First-principles data

formula & symmetry & case & method & remark & W site-projected magnetic moment inside the PAW augmentation sphere, defect charge +5 [μB] & W site-projected magnetic moment inside the PAW augmentation sphere, defect charge +3 [μB] \\
\hline
α-MoO3 & Pnma & interstitial W & r²SCAN+rVV10 & the spin is unsure; a lower state may be missing; this charge state isn't settled & 0.00 & 0.00 \\